We ran HSE06 on r2SCAN geometries on an O atom (bonded to 4 In; 2.72 Å from the defect) at an O vacancy holding one H (charge -1; as H on metal; the missing O was bonded to 3 In; nearest metals In at 2.0 Å, In at 2.6 Å, In at 2.9 Å, Zn at 3.1 Å and In at 3.6 Å) in low-density amorphous InGaZnO$_{4}$ (4.75 g/cm³) (remark: such values missed their lab check; a learned potential made the glass; metals trap two of the electrons, and in HSE06 such forms are almost never as stable as charge +1) and found that its quadrupole coupling C_Q of ¹⁷O is -2.34 MHz.